First-principles data

Pd5Al2 in C2/c by PBEsol → near-Fermi-level density of states (DOS, window half-width ≈ 0.4 eV) 0.408 states/eV per atom, Hill shear modulus 40.37 GPa, E_Hill 112.4 GPa, Hill-averaged Poisson ratio 0.392, polycrystalline longitudinal sound velocity 4.847 km/s, S-wave velocity of the polycrystalline material 2.039 km/s
Ba₂CaTaO₆ in C2/m, no. 12, K-on-Ca substitution (K_Ca), 1-in-4 replacement by r2SCAN+SOC → near-Fermi-level density of states (DOS, window half-width ≈ 0.4 eV) 0.954 states/eV per atom
La₂Y₃ScTe₆ in P1̄, no. 2, neutral interstitial La (Laᵢ), periodic cell with 36 atoms by MS-PBEl → near-Fermi-level density of states (DOS, window half-width ≈ 0.4 eV) 0.668 states/eV per atom
TaV2Ge6 in C222, Zr substituting for V, 1 in 8 by r2SCAN → near-Fermi-level density of states (DOS, window half-width ≈ 0.4 eV) 0.409 states/eV per atom